Calculated properties

Formula & Symmetry & Functional & V/N [Å3/atom] \\
\hline
GdIr$_3$ & No. 221 & DFT-r2SCAN & 16.6 \\